Q: What does r²SCAN give for In2AlF9 in P321 (remark: without LO-TO splitting)?
A: The highest phonon wavenumber at q = 0 (without LO–TO splitting) is 687 1/cm.

Task: estimate the r²SCAN result for cubic strontium pyrotantalate (Sr<sub>2</sub>Ta<sub>2</sub>O<sub>7</sub>) in Fd-3m (remark: without LO-TO splitting).
Answer: highest phonon wavenumber at q = 0 (without LO–TO splitting) 865 1/cm

Q: What does r2SCAN+U give for tetragonal BaSrNi<sub>4</sub>V<sub>4</sub>O<sub>16</sub> in I-4c2 (remark: without LO-TO splitting)?
A: The highest phonon wavenumber at q = 0 (without LO–TO splitting) is 926 1/cm.

Q: What does r²SCAN give for rhombohedral CuGeAsSe in R3m (remark: without LO-TO splitting)?
A: The highest phonon wavenumber at q = 0 (without LO–TO splitting) is 287 1/cm.